Within PET-MAD-S 1.6 (machine-learned potential), RhPt2 (space group I41/amd) is found to have a V/N of 14.8 Å³ per atom.
Within HISS+SOC, a D022 Ni3W(100) slab (8.9 Å film) is found to have a work function φ of 4.98 eV.
hexagonal Al3Ir2NiY3 (space group P-62m) was studied in MACE-MPA-0 (machine-learned potential), where its V/N equals 18.9 Å³ per atom.
a trigonal Au5CuSn6(11-20) slab (space group P-31m) (3.7 Å film) was studied in optPBE-vdW (remark: doubtful: it includes the strain energy of another functional's geometry), where its γ_surf equals 0.55 J/m2.
a monoclinic AgAs2(100) slab (space group P21/c) (11.7 Å film) was studied in HISS+SOC, where its IP equals 4.72 eV.
a monoclinic F4NaV(001) slab (space group P21/c) (7.3 Å film) was studied in r²SCAN, where its CBM depth below vacuum equals 3.94 eV.
a monoclinic ScTe3Y(010) slab (space group P21/m) (6.3 Å film) was studied in HISS+SOC, where its calculated direct band gap equals 1.647 eV.
Rb2Mg3GeP4 (space group C222) was studied in HLE16, where its calculated largest eigenvalue gap in the neighborhood of the Fermi level equals 1.563 eV and its calculated energy separation between the highest filled and lowest empty states equals 1.563 eV.